Q: What does DFT-r2SCAN give for CuInSiS4 (I-4)?
A: The linear pressure coefficient of Eg is 111 meV/GPa, the calculated V(dE_g/dV) is -5.20 eV, the calculated derivative of the smallest direct gap with respect to ln V is -3.54 eV and the hydrostatic bulk modulus is 46.9 GPa.

Task: estimate the r2SCAN+U+rVV10 result for TiSe2O5 (C2/c).
Answer: linear pressure coefficient of Eg -21.3 meV/GPa, calculated V(dE_g/dV) 0.73 eV, calculated derivative of the smallest direct gap with respect to ln V 0.61 eV and hydrostatic bulk modulus 34.3 GPa

Task: estimate the DFT-r2SCAN result for AgBiVO5 (P-1).
Answer: linear pressure coefficient of Eg -5.1 meV/GPa, calculated V(dE_g/dV) 0.29 eV, calculated derivative of the smallest direct gap with respect to ln V 0.33 eV, volume dependence of the magnetic moment, ∂ln m/∂ln V 0.23 and hydrostatic bulk modulus 56.5 GPa

Q: What does DFT-r2SCAN give for La11Mn3C18 (R-3)?
A: The linear pressure coefficient of Eg is 1.8 meV/GPa, the calculated V(dE_g/dV) is -0.19 eV, the calculated derivative of the smallest direct gap with respect to ln V is -0.52 eV and the hydrostatic bulk modulus is 106 GPa.

Q: What does r2SCAN+rVV10 give for Tb7MnI12 (R-3) (remark: 4f levels left out; 4f moments left out)?
A: The linear pressure coefficient of Eg is -98.3 meV/GPa, the calculated V(dE_g/dV) is 2.16 eV, the calculated derivative of the smallest direct gap with respect to ln V is 2.23 eV, the volume dependence of the magnetic moment, ∂ln m/∂ln V is 0.31 and the hydrostatic bulk modulus is 22.0 GPa.

Q: What does DFT-r2SCAN give for sodium pentafluorotellurate(IV) (Pnma)?
A: The linear pressure coefficient of Eg is -38.8 meV/GPa, the calculated V(dE_g/dV) is 0.89 eV, the calculated derivative of the smallest direct gap with respect to ln V is 0.89 eV and the hydrostatic bulk modulus is 23.0 GPa.

Q: What does r2SCAN+U give for Sr2YNi2AlO7 (Ima2)?
A: The linear pressure coefficient of Eg is -31.4 meV/GPa, the calculated V(dE_g/dV) is 3.74 eV, the calculated derivative of the smallest direct gap with respect to ln V is 2.64 eV, the volume dependence of the magnetic moment, ∂ln m/∂ln V is 0.19 and the hydrostatic bulk modulus is 119 GPa.

Task: estimate the r2SCAN+U result for Magnéli phase V6O11.
Answer: linear pressure coefficient of Eg -17.4 meV/GPa, calculated V(dE_g/dV) 3.44 eV, calculated derivative of the smallest direct gap with respect to ln V 3.65 eV, volume dependence of the magnetic moment, ∂ln m/∂ln V 0.27 and hydrostatic bulk modulus 197 GPa

Q: What does DFT-r2SCAN give for calcium sulfate hemihydrate (Ca2(SO4)2·H2O) (C2)?
A: The linear pressure coefficient of Eg is 83.3 meV/GPa, the calculated V(dE_g/dV) is -4.98 eV, the calculated derivative of the smallest direct gap with respect to ln V is -5.32 eV and the hydrostatic bulk modulus is 59.9 GPa.
Experimentally, CaSO4(H2O)0.5 (alloy, bassanite, C2) has a bulk modulus of 67 GPa (powder, 298 K, second-order Birch-Murnaghan fit, 0-3 GPa, high-pressure synchrotron diffraction).

Q: What does DFT-r2SCAN give for Ba2SrSc2O6 (I4/mmm)?
A: The linear pressure coefficient of Eg is 13.4 meV/GPa, the calculated V(dE_g/dV) is -1.41 eV, the calculated derivative of the smallest direct gap with respect to ln V is -1.41 eV and the hydrostatic bulk modulus is 105 GPa.

Task: estimate the r2SCAN+rVV10 result for Rb3Sc2Cl9 (R-3c).
Answer: linear pressure coefficient of Eg -52.1 meV/GPa, calculated V(dE_g/dV) 1.04 eV, calculated derivative of the smallest direct gap with respect to ln V 1.04 eV and hydrostatic bulk modulus 20.0 GPa

Task: estimate the r2SCAN+rVV10 result for C12H14CoN4O6 (P-1).
Answer: linear pressure coefficient of Eg -61.6 meV/GPa, calculated V(dE_g/dV) 0.89 eV, calculated derivative of the smallest direct gap with respect to ln V 0.89 eV, volume dependence of the magnetic moment, ∂ln m/∂ln V -0.03 and hydrostatic bulk modulus 14.4 GPa